Calculated properties

Si₀.₅Ge₀.₅(100) surface with OH bound to the Si atom and H to the Ge atom of each dimer, on alternating sides of the row, Cl atom (in Cl5Si2; bonded to Si; one of 5 alike) of the adsorbed product of the step O-H* + Si2Cl6 → O-Si(SiCl3)Cl2* + HCl (SiCl3 = trichlorosilyl), coverage 0.82 per nm² | r2SCAN+rVV10 (remark: one random arrangement of the alloy; the product may have lower forms) | d_Cl-Si: 2.05 Å | height relative to the topmost heavy atom of the surface before adsorption: 2.1 Å
hydroxylated monoclinic ZrO₂ (-111) facet with 4.5 μ-OH groups per nm², Cl atom (bonded to Si, and to Zr of the surface; one of 2 alike) of intact adsorbed SiCl4, coverage 0.75 per nm² | r2SCAN+rVV10 (remark: partly dissociated, with a bond stretched by over 18%; a bond of the surface opens) | d_Cl-Si: 2.47 Å | chlorine–zirconium bond distance to the surface: 2.67 Å | height relative to the topmost heavy atom of the surface before adsorption: 0.7 Å
pristine (10-10)-oriented slab of wurtzite-phase ZnO, Cl atom (in Cl3Si; bonded to Si; one of 2 alike) of the adsorbed product of the step SiCl3* → SiCl2* + Cl* (earlier: Si2Cl6 dissociates at its bond to SiCl3; SiCl3 = trichlorosilyl), coverage 0.75 per nm² | r2SCAN+rVV10 (remark: the product may have lower forms) | d_Cl-Si: 2.05 Å | height relative to the topmost heavy atom of the surface before adsorption: 3.4 Å
pristine (0001) facet of β-phase Si₃N₄, Cl atom (bonded to Si of the surface) of the adsorbed product of the step SiCl3* → SiCl2* + Cl* (earlier: Si2Cl6 dissociates at its bond to SiCl3; SiCl3 = trichlorosilyl), coverage 0.67 per nm² | r2SCAN+rVV10 (remark: the surface is metastable, as it has a lower form; the product may have lower forms) | chlorine–silicon bond distance to the surface: 2.04 Å | height relative to the topmost heavy atom of the surface before adsorption: 1.6 Å